DFT-r2SCAN run on BiPaO4 (I4_1/amd, tetragonal) finished: energy separation between the two highest valence bands = 0.00 eV
r²SCAN+rVV10 run on Ca8As5Br (I-4, tetragonal) finished: energy separation between the two highest valence bands = 0.00 eV
r²SCAN+rVV10 run on InGaAl2Br8 (P-3m1) finished: energy separation between the two highest valence bands = 0.46 eV
DFT-r2SCAN run on K2GeTeO6 (R3, rhombohedral) finished: energy separation between the two highest valence bands = 0.02 eV
r²SCAN+rVV10 run on ordered Cs0.5Na0.5AgI2 (I222, orthorhombic) finished: energy separation between the two highest valence bands = 0.75 eV
DFT-r2SCAN run on Na3Sr(CO3)(PO4) (P21) finished: energy separation between the two highest valence bands = 0.00 eV
DFT-r2SCAN run on FrSbF6 (R-3, rhombohedral) finished: energy separation between the two highest valence bands = 0.00 eV
DFT-r2SCAN run on LaCu2AlS4 (I222, orthorhombic) finished: energy separation between the two highest valence bands = 1.95 eV
DFT-r2SCAN run on BiCd2InO6 (R3, rhombohedral) finished: energy separation between the two highest valence bands = 0.00 eV
r²SCAN+rVV10 run on K2CuNbSe4 (Fddd) finished: energy separation between the two highest valence bands = 0.00 eV
DFT-r2SCAN run on rhabdophane-type YPO4 finished: energy separation between the two highest valence bands = 0.21 eV
r²SCAN+rVV10 run on Li2BaPtCl8 (P-1, triclinic) finished: energy separation between the two highest valence bands = 0.12 eV
r²SCAN+rVV10 run on AlH5C6OCl2 (P-1, triclinic) finished: energy separation between the two highest valence bands = 0.45 eV
r²SCAN+rVV10 run on Tl2LaBiSe4 (P2/m, monoclinic) finished: energy separation between the two highest valence bands = 1.00 eV
r²SCAN+rVV10 run on (NH3OH)3PO4 (R3c) finished: energy separation between the two highest valence bands = 0.00 eV
DFT-r2SCAN run on CuAlGeSe4 (I-4) finished: energy separation between the two highest valence bands = 0.00 eV
DFT-r2SCAN run on K3AgCr2O8 (P-3m1, trigonal) finished: energy separation between the two highest valence bands = 0.00 eV
r²SCAN+rVV10 run on Ca4BiSbS (Cmcm) finished: energy separation between the two highest valence bands = 0.16 eV
DFT-r2SCAN run on Sr2ThF8 (I4/mmm, tetragonal) finished: energy separation between the two highest valence bands = 0.17 eV
r²SCAN+rVV10 run on Hg2As3Br (C2/c, monoclinic) finished: energy separation between the two highest valence bands = 0.00 eV
DFT-r2SCAN run on La2ONBr (C2/m, monoclinic) finished: energy separation between the two highest valence bands = 0.10 eV
r²SCAN+rVV10 run on LaPS4 (I4_1/acd, tetragonal) finished: energy separation between the two highest valence bands = 0.00 eV
DFT-r2SCAN run on Ag3BiO3 (I4_1, tetragonal) finished: energy separation between the two highest valence bands = 0.00 eV
DFT-r2SCAN run on K2Zn3(SeO3)4 (C2/c, monoclinic) finished: energy separation between the two highest valence bands = 0.00 eV
DFT-r2SCAN run on Cs2TlIn3F12 (R-3m, rhombohedral) finished: energy separation between the two highest valence bands = 1.38 eV
DFT-r2SCAN run on alpha-Hg2Te2O7 finished: energy separation between the two highest valence bands = 0.00 eV
DFT-r2SCAN run on SrPtWO6 (P312) finished: energy separation between the two highest valence bands = 0.23 eV
DFT-r2SCAN run on AgHgF3 (R3c, rhombohedral) finished: energy separation between the two highest valence bands = 0.00 eV
DFT-r2SCAN run on BaSr2MoN4 (Pmn2_1, orthorhombic) finished: energy separation between the two highest valence bands = 0.01 eV
DFT-r2SCAN run on Na2Sc2TeS6 (C2/m, monoclinic) finished: energy separation between the two highest valence bands = 0.56 eV
DFT-r2SCAN run on MgGaRhO4 (P4_122, tetragonal) finished: energy separation between the two highest valence bands = 0.06 eV
r²SCAN+rVV10 run on C2H12F6N6Zr (P-1, triclinic) finished: energy separation between the two highest valence bands = 0.00 eV